When hexagonal LaPtSb in P63mc, hexagonal is calculated with N12, the ΔE_f is -1.2 eV per atom.

We ran PET-OMAD-S (machine-learned potential) on Nb3W3AlSn in R3 (remark: without LO-TO splitting) and found that its ω_max(Γ) is 297 1/cm.

We ran DFT (r2SCAN) on monoclinic ScSbF6 in C2/m, monoclinic (keeping the InSbF6 lattice) and found that its lowest zone-center optical phonon frequency (negative if imaginary) is 23.95 1/cm, its ε_∞ (isotropic average) is 2.506 and its mean long-wavelength refractive index is 1.583.

When Ni2CuIn3 in Cmmm is calculated with DFT (r2SCAN), the crystal density is 8.363 g/cm3, the mean nearest-neighbor separation is 2.615 angstrom, the cell parameter a is 5.327 angstrom, the unit-cell parameter b is 8.922 angstrom, the c is 4.390 angstrom and the ⟨d⟩ from the Cu site to its 10 NNs is 2.652 angstrom.

When W2Mo in Cmmm is calculated with DFT (r2SCAN) (remark: without LO-TO splitting), the ω_max(Γ) is 254 1/cm.

When Ta2NiIrPt2Zn2 in C222 (+1.6% biaxial strain in the (001) plane) is calculated with DFT (r2SCAN), the cell parameter a is 5.714 angstrom, the unit-cell parameter b is 7.509 angstrom, the c is 5.556 angstrom, the crystal density is 15.80 g/cm3, the mean nearest-neighbor separation is 2.720 angstrom and the minimum first-shell coordination distance d_min of Pt is 2.711 angstrom.

We ran DFT-LDA on hexagonal KTlGe in P-6m2, hexagonal and found that its density of states within about 0.2 eV of the Fermi energy is 0.143 states/eV per atom.

When monoclinic LiVS3 in Cm, monoclinic is calculated with optB88-vdW, the volume per atom is 22 Å3/atom.

We ran HISS on Nb2CSb MAX phase in P63/mmc and found that its density of states within about 0.2 eV of the Fermi energy is 0.358 states/eV per atom.

When tetragonal AlBN2 in P-4m2, tetragonal (biaxially strained by -1% in the (001) plane) is calculated with mTASK, the computed E_g is 3.9 eV.

We ran PBEsol+DMFT on orthorhombic VRh in Cmmm, orthorhombic (biaxially strained by +1.5% in the (100) plane) and found that its computed E_g is 0.0 eV.

When AlCoF6 in R-3 is calculated with DFT (r2SCAN), the crystal density is 3.685 g/cm3, the mean nearest-neighbor separation is 1.819 angstrom, the cell parameter a is 4.921 angstrom, the c is 12.89 angstrom and the ⟨d⟩ from the Al site to its 6 NNs is 1.805 angstrom.

We ran HSEsol on rhombohedral BaPd2Ge in R-3m, rhombohedral (remark: doubtful) and found that its avg. Fermi velocity v_F is 6.498 10⁵ m/s.

We ran WC on cubic ScCo4Au in F-43m, cubic (remark: doubtful) and found that its density of states within about 0.2 eV of the Fermi energy is 1.316 states/eV per atom.

When triclinic Ag2Mg2In2TeSe5 in P1, triclinic is calculated with DFT (r2SCAN), the average electron effective mass is 0.13 m₀.

When tetragonal Li2PbGeS4 in I-42m, tetragonal (-2.4% axial strain in the [001] direction) is calculated with DFT (PBEsol) (remark: without LO-TO splitting), the ω_max(Γ) is 387 1/cm.